crystal	case	theory	remark	result
interstitial H in amorphous In-Sn-Zn oxide (In:Sn:Zn = 1:1:1)	mean over samples	HSE06 (relaxed in HSE06) + transition-state theory with r2SCAN prefactors	a learned potential made the glass; the activation energy is too high, to judge by measurements on In-Ga-Zn oxides	activation energy for defect diffusion (charge +1, 100–400 °C) 1.31 eV
interstitial hydrogen in amorphous indium hafnium oxide (In:Hf = 5:1)	155-atom sample no. 6	r2SCAN + transition-state theory	a learned potential made the glass; the activation energy is too high, to judge by measurements on In-Ga-Zn oxides	activation energy for defect diffusion (charge +1, 100–400 °C) 1.57 eV; log10 of the diffusion prefactor in cm²/s (charge +1, 100 to 400 °C) 0.2
interstitial H in amorphous In-Ga-Zn oxide (In:Ga:Zn = 3:2:1)	174-atom sample no. 1	HSE06 (relaxed in HSE06) + transition-state theory with r2SCAN prefactors	a learned potential made the glass; the activation energy is too high, to judge by measurements	activation energy for defect diffusion (charge +1, 100–400 °C) 1.11 eV; log10 of the diffusion prefactor in cm²/s (charge +1, 100 to 400 °C) -1.6
interstitial H in a non-crystalline In-Si-Zn mixed oxide (In:Si:Zn = 3:1:2 by moles of metal)	145-atom sample no. 2	HSE06 (relaxed in HSE06) + transition-state theory with r2SCAN prefactors	a learned potential made the glass; the activation energy is too high, to judge by measurements on In-Ga-Zn oxides	activation energy for defect diffusion (charge +1, 100–400 °C) 1.30 eV; log10 of the diffusion prefactor in cm²/s (charge +1, 100 to 400 °C) -1.6
interstitial hydrogen in amorphous indium magnesium oxide (In:Mg = 5:1)	145-atom sample no. 6	HSE06 (relaxed in HSE06) + transition-state theory with r2SCAN prefactors	a learned potential made the glass; the activation energy is too high, to judge by measurements on In-Ga-Zn oxides	activation energy for defect diffusion (charge +1, 100–400 °C) 1.54 eV; log10 of the diffusion prefactor in cm²/s (charge +1, 100 to 400 °C) -1.2
interstitial H in a non-crystalline In-W-Zn mixed oxide (In:W:Zn = 3:1:2 by moles of metal)	155-atom sample no. 2	DD-PBE0 + transition-state theory with r2SCAN prefactors	a learned potential made the glass; the activation energy is too high, to judge by measurements on In-Ga-Zn oxides	activation energy for defect diffusion (charge +1, 100–400 °C) 1.00 eV; log10 of the diffusion prefactor in cm²/s (charge +1, 100 to 400 °C) -1.9
interstitial hydrogen in amorphous indium silicon oxide (In:Si = 5:1)	155-atom sample no. 6	HISS + transition-state theory with r2SCAN prefactors	a learned potential made the glass; the activation energy is too high, to judge by measurements on In-Ga-Zn oxides	activation energy for defect diffusion (charge +1, 100–400 °C) 1.63 eV; log10 of the diffusion prefactor in cm²/s (charge +1, 100 to 400 °C) -2.0
interstitial hydrogen in amorphous indium tungsten oxide (In:W = 14:1)	mean over samples	r2SCAN + transition-state theory	a learned potential made the glass; the activation energy is too high, to judge by measurements on In-Ga-Zn oxides	activation energy for defect diffusion (charge +1, 100–400 °C) 1.22 eV